Simulation summary

SevenNet-l3i5 (machine-learned potential) predicts that KAg2PSe4 (I222) has a lowest zone-center optical phonon frequency (negative if imaginary) of 19.05 cm-1.

r2SCAN meta-GGA predicts that LiZrCoSi (F-43m, No. 216) has a lowest zone-center optical phonon frequency (negative if imaginary) of 224.4 cm-1.

MACE-MPA-0 (machine-learned potential) predicts that ZrV2C (Cmcm, No. 63) has a lowest zone-center optical phonon frequency (negative if imaginary) of 112.8 cm-1.

MACE-MPA-0 (machine-learned potential) predicts that PbTe (P6_3/mmc, No. 194) has a lowest zone-center optical phonon frequency (negative if imaginary) of 21.95 cm-1.